Q: What does r2SCAN+rVV10 give for the 180° domain wall on (11-20) in wurtzite Al0.583Y0.417N (the armchair inversion boundary, one random arrangement of 240 sites)?
A: The mean bond length dav of Al away from the domain wall is 1.938 Å, the mean bond length dav of Y away from the domain wall is 2.268 Å, the d_mean(Al) at the domain wall is 1.928 Å and the d_mean(Y) at the domain wall is 2.276 Å.

Task: estimate the r2SCAN+rVV10 result for the 180° wall between polar domains on the (11-20) plane of wurtzite AlP (the armchair inversion boundary, at +3% biaxial strain across the polar axis).
Answer: mean bond length dav of Al away from the domain wall 2.406 Å, d_mean(Al) at the domain wall 2.403 Å and mean bond length about Al atoms at the energy maximum along the wall-migration path 2.395 Å

Q: What does r2SCAN+rVV10 give for Al-doped rutile TiO2 with 2 Al replacing Ti and 1 O vacancy per 8 formula units (lowest arrangement found, (101) film clamped to the lattice of SnO2, space group P1) (remark: not checked against measurements)?
A: The average bond length dav of Al is 1.899 Å, the shortest bond distance involving aluminum is 1.775 Å, the effective coordination number of Al is 5.2, the maximum atomic displacement of Al relative to its ideal position is 0.29 Å, the average bond length dav of Ti is 1.928 Å and the shortest bond distance involving titanium is 1.742 Å.

Task: estimate the r2SCAN+rVV10 result for anatase TiO2 with 4 Al for Ti and 4 Ta for Ti in 8 formula units (lowest arrangement found, stress-free, space group P2/c) (remark: not checked against measurements).
Answer: average bond length dav of Al 1.911 Å, effective coordination number of Al 5.9, average bond length dav of Ta 1.969 Å and effective coordination number of Ta 5.9

Task: estimate the r2SCAN+rVV10 result for the 180° wall between polar domains on the (10-10) plane of wurtzite Al0.546Sc0.454N (the zigzag inversion boundary IDB*, one random arrangement of 216 sites).
Answer: mean bond length dav of Al away from the domain wall 1.916 Å, mean bond length dav of Sc away from the domain wall 2.102 Å, d_mean(Al) at the domain wall 1.913 Å and d_mean(Sc) at the domain wall 2.108 Å

Task: estimate the r2SCAN+rVV10 result for the 180° domain wall on (31-40) in wurtzite AlN (an IDB* with a kink every 3½ cells, whose step moves those kinks, at -3% biaxial strain across the polar axis).
Answer: mean bond length dav of Al away from the domain wall 1.861 Å, d_mean(Al) at the domain wall 1.851 Å and mean bond length about Al atoms at the energy maximum along the wall-migration path 1.849 Å

Task: estimate the r2SCAN+rVV10 result for rutile TiO2 with 2 Al for Ti and 1 O vacancy in 16 formula units (lowest arrangement found, (101) film clamped to the lattice of IrO2, space group Cm) (remark: not checked against measurements; the rutile cell can't hold a distortion that may lower it; functionals give different space groups; for one orientation of the dopants).
Answer: average bond length dav of Al 1.898 Å, shortest bond distance involving aluminum 1.865 Å, effective coordination number of Al 6, maximum atomic displacement of Al relative to its ideal position 0.07 Å, average bond length dav of Ti 1.934 Å and shortest bond distance involving titanium 1.755 Å

Task: estimate the r2SCAN+rVV10 result for rutile-structured TiO2 with 1 aluminum substituted for titanium and 1 interstitially incorporated hydrogen per 8 formula units (lowest arrangement found, (001) film at 0% biaxial strain, space group P1) (remark: not checked against measurements).
Answer: average bond length dav of Al 1.916 Å, shortest bond distance involving aluminum 1.888 Å, effective coordination number of Al 6, maximum atomic displacement of Al relative to its ideal position 0.02 Å, average bond length dav of Ti 1.945 Å and shortest bond distance involving titanium 1.828 Å

Task: estimate the r2SCAN+rVV10 result for rutile TiO2 with 2 Al for Ti and 1 O vacancy in 8 formula units (lowest arrangement found, (101) film at +1% biaxial strain, space group P1) (remark: not checked against measurements).
Answer: average bond length dav of Al 1.880 Å, shortest bond distance involving aluminum 1.781 Å, effective coordination number of Al 5.4, maximum atomic displacement of Al relative to its ideal position 0.28 Å, average bond length dav of Ti 1.930 Å and shortest bond distance involving titanium 1.751 Å

Q: What does r2SCAN+rVV10 give for the 180° wall between polar domains on the (11-20) plane of wurtzite Al0.500Sc0.250Ga0.250N (the armchair inversion boundary, one random arrangement of 240 sites)?
A: The mean bond length dav of Al away from the domain wall is 1.906 Å, the mean bond length dav of Sc away from the domain wall is 2.065 Å, the mean bond length dav of Ga away from the domain wall is 1.960 Å, the d_mean(Al) at the domain wall is 1.901 Å, the d_mean(Sc) at the domain wall is 2.068 Å and the d_mean(Ga) at the domain wall is 1.952 Å.

Q: What does r2SCAN+rVV10 give for perovskite SrTiO3 with 1 La for Sr and 1 Al for Ti in 4 formula units (lowest arrangement found, (001) film clamped to the lattice of SrVO3, space group P2) (remark: not checked against measurements; for one orientation of the dopants)?
A: The average bond length dav of Al is 1.908 Å, the shortest bond distance involving aluminum is 1.889 Å, the effective coordination number of Al is 6, the maximum atomic displacement of Al relative to its ideal position is 0.00 Å and the maximum atomic displacement of O relative to its ideal position is 0.35 Å.

Q: What does r2SCAN+rVV10 give for the 180° wall between polar domains on the (10-10) plane of wurtzite Al0.750Lu0.250N (the zigzag inversion boundary IDB*, one random arrangement of 216 sites)?
A: The mean bond length dav of Al away from the domain wall is 1.915 Å, the mean bond length dav of Lu away from the domain wall is 2.176 Å, the d_mean(Al) at the domain wall is 1.906 Å and the d_mean(Lu) at the domain wall is 2.202 Å.

Q: What does r2SCAN+rVV10 give for the 180° domain wall on (11-20) in wurtzite Al0.667Y0.333N (the armchair inversion boundary, one random arrangement of 240 sites)?
A: The mean bond length dav of Al away from the domain wall is 1.935 Å, the mean bond length dav of Y away from the domain wall is 2.255 Å, the d_mean(Al) at the domain wall is 1.925 Å and the d_mean(Y) at the domain wall is 2.265 Å.

Task: estimate the r2SCAN+rVV10 result for perovskite-phase SrTiO3 with Y occupying 3 of the Sr sites and Al occupying 3 of the Ti sites in 8 formula units (one quasi-random cell, stress-free, space group P1) (remark: not checked against measurements).
Answer: average bond length dav of Al 1.915 Å, shortest bond distance involving aluminum 1.897 Å, effective coordination number of Al 6, maximum atomic displacement of Al relative to its ideal position 0.03 Å and maximum atomic displacement of O relative to its ideal position 0.57 Å